PbO, sheet, +1% biaxial strain in its plane / DFT (PBEsol) / orientationally averaged effective hole mass (harmonic average) 1.460 mₑ / strain energy per atom 0.705 meV per atom / mean normal membrane stress (tension positive) 0.531 N/m
ordered Ga$_{0.8}$Al$_{0.2}$P (space group I$\bar{4}$m2) / DFT (PBE) (remark: doubtful) / effective mass of electrons 0.36 mₑ